compound & space group & case & theory & result \\
\hline
ZnMoN2 & P63/mmc & - & r²SCAN & volume 9.8 Å^3/atom \\
Ca8Hf3GeO16 & P21/m & - & HSEsol & ΔH$_{f}$ -3.22 eV atom⁻¹ \\
triclinic Ti$_{2}$Sn$_{2}$WMoO$_{14}$ & P$\bar{1}$ & (001) slab & band alignment in G0W0 (on r2SCAN's bands) & G0W0 ionization potential 9.79 eV; one-shot GW electron affinity at the most stable facet 6.49 eV \\
monoclinic LiCaAlN$_{2}$ & P2$_{1}$/c & - & r²SCAN & volume 11.4 Å^3/atom \\